Simulation summary

RPBE run on CoFe3 (101) surface [P4/mmm, tetragonal] finished: surface energy γ = 2.33 J/m^2
r²SCAN run on Co5U [R-3m, rhombohedral], spin polarization neglected finished: heat of formation = 0.24 eV/atom
r²SCAN run on NiSb2 [Pnnm] finished: heat of formation = -0.19 eV/atom; vs measured: formation enthalpy -74.1 kJ/mol (ε)
r2SCAN+rVV10 run on CdAg2SiTe4 (102) surface [I-42m, tetragonal] finished: E_vac − E_VBM (semilocal DFT) = 5.13 eV, electron affinity at the semilocal level = 4.35 eV
r²SCAN run on ScZrGe4 [Amm2], (113) surface finished: surface energy γ = 1.27 J/m^2
r²SCAN run on ScGeSe [P4/nmm, tetragonal] finished: magnetic moment per atom = 0.00 μB/atom
r2SCAN+D4 run on VS2I2 (010) surface [P-1, triclinic] finished: surface energy γ = 0.19 J/m^2
r²SCAN run on TaTi5 (0001) surface [P-62m, hexagonal] finished: r²SCAN adsorption energy E_ads of molecularly adsorbed CH4 = -0.15 eV
the study of a defect (r2SCAN, against HSE06's band edges) run on beta-Si3N4 [P6_3/m, hexagonal], O_i finished: defect formation energy E_f (E_F at midgap, most favorable chemical potentials) = 4.81 eV, interstitial E_f at E_F = E_g/2 (elemental chemical potential) = 0.95 eV
r²SCAN run on ordered TiSn0.25Si1.75 [P-1, triclinic] finished: calculated density = 4.65 g/cc, formation energy with respect to competing phases = 120 meV/atom, atomisation energy per atom = 4.98 eV/atom, density of states at the Fermi energy = 0.26 per eV per atom
r²SCAN run on Co(H2PO2)Cl·H2O [Pbca, orthorhombic] finished: calculated density = 2.55 g/cc, formation energy with respect to competing phases = 72 meV/atom, atomisation energy per atom = 3.83 eV/atom
r²SCAN run on AlMn2CrB4 (001) surface [Pmmm, orthorhombic] finished: surface energy γ = 1.92 J/m^2